Computed values

Task: estimate the DFT-PBEsol result for YScAl<sub>2</sub>N<sub>4</sub> (No. 25) (ε = -4.5% along [100], all other strain components zero).
Answer: hole mass (harmonic mean over directions) 0.411 m_e, energy relative to the unstrained cell 34.71 meV/atom and uniaxial stress, positive in tension -24.01 GPa